Computed values

Calculations on a Si atom (bonded to 2 O at 1.62 to 1.65 Å and 2 Si at 2.31 to 2.32 Å; bonded to the added O; 2.5 Å into the Si from the interface) at a regular Si-Si bond with added O (charge 0; 1.5 Å into the Si from the interface) in a stack of SiO2 on Si(001) (model 3) with r²SCAN ΔSCF on HSE06 geometries (remark: atoms' shifts narrowly missed their lab check; one small model of the interface; the frozen core made Si's shifts 12% too large in test molecules) yield a core-level Si 2p binding-energy shift (relative to the same atom without the defect) of 0.98 eV.
With r²SCAN ΔSCF on HSE06 geometries, we obtain for a Si atom (bonded to 1 O at 1.64 Å and 3 Si at 2.36 to 2.48 Å; 2.5 Å from the defect's centre; 1.1 Å into the Si from the interface) at a regular Si-Si bond with added F (charge -1; 1.0 Å into the Si from the interface) in a stack of Si4O5N2/Si(001) interface (remark: atoms' shifts narrowly missed their lab check; one small model of the interface; atoms move off their sites; a bond of the stack has broken; the frozen core made Si's shifts 12% too large in test molecules) a core-level Si 2p binding-energy shift (relative to the same atom without the defect) of -0.53 eV.
With r²SCAN ΔSCF on HSE06 geometries, we obtain for a Si atom (bonded to 3 O at 1.58 to 1.62 Å and 1 Cl at 2.00 Å; bonded to the added Cl; 4.2 Å into the amorphous SiO2 from the interface) at a Si dangling bond (backed by three O) with added Cl (charge 0; 4.6 Å into the amorphous SiO2 from the interface) in a stack of film of SiO2 on (110) Si0.75Ge0.25 fully strained to Si (remark: atoms' shifts narrowly missed their lab check; one small model of the interface; the frozen core made Si's shifts 12% too large in test molecules; includes this model's interface dipole) a core-level Si 2p binding-energy shift (relative to the mean line inside the Si0.75Ge0.25 without the defect) of 3.77 eV.
With PBEsol ΔSCF on r²SCAN geometries, we obtain for the La-Si pair (La_Hf–Si_Hf) in HfSiO4 (hafnium orthosilicate) (space group I4_1/amd) (charge -1, atom: Si with 5 O at 1.72 to 1.84 Å, part of the defect) (remark: such values missed their lab check; the frozen core may make Si's shifts 10 to 20% too large) a core-level Si 2p binding-energy shift (relative to the perfect crystal) of 1.94 eV.
Calculations on a Si atom (bonded to 1 H at 1.44 Å and 3 O at 1.61 to 1.64 Å; bonded to the added H; 2.6 Å into the amorphous SiO2 from the interface at the Si face (0001) of 4H-SiC) at an O vacancy with added 2 H (charge 0; 1.0 Å into the amorphous SiO2 from the interface at the Si face (0001) of 4H-SiC) in a stack of SiO2 on 4H-SiC(0001) and (000-1) with r²SCAN ΔSCF on HSE06 geometries (remark: atoms' shifts narrowly missed their lab check; one small model of the interface; the frozen core made Si's shifts 12% too large in test molecules) yield a core-level Si 2p binding-energy shift (relative to the same atom without the defect) of -0.86 eV.
With HSE06 ΔSCF on r²SCAN geometries, we obtain for Au on the Si site (Au_Si) in beta-trisilicon tetranitride (charge -3, atom: Si with 4 N at 1.62 to 1.77 Å, 3.5 Å from the defect) (remark: such values missed their lab check; the frozen core may make Si's shifts 10 to 20% too large) a core-level Si 2p binding-energy shift (relative to the perfect crystal) of -2.17 eV.
With r²SCAN ΔSCF on HSE06 geometries, we obtain for a Si atom (bonded to 2 Si at 2.37 to 2.49 Å and 1 Ge at 2.44 Å; 1.9 Å from the defect's centre; 3.6 Å into the Si0.5Ge0.5 from the interface) at a Si vacancy (charge -2; 4.9 Å into the Si0.5Ge0.5 from the interface) in a stack of pseudomorphic Si0.5Ge0.5 on Si(001) (remark: atoms' shifts narrowly missed their lab check; one small model of the interface; the frozen core made Si's shifts 12% too large in test molecules) a core-level Si 2p binding-energy shift (relative to the mean line inside the Si0.5Ge0.5 without the defect) of -0.40 eV.
With HSE06 ΔSCF, we obtain for a Si atom (bonded to 3 Si at 2.33 to 2.47 Å; 3.8 Å from the defect's centre; 4.3 Å into the Si from the interface) at a Si vacancy (charge 0; 4.6 Å into the Si from the interface) in a stack of HfO2/Si(001) interface (remark: atoms' shifts narrowly missed their lab check; one small model of the interface; atoms move off their sites; the defect has rebonded away from its first site; the frozen core made Si's shifts 12% too large in test molecules) a core-level Si 2p binding-energy shift (relative to the mean line inside the Si without the defect) of 0.41 eV.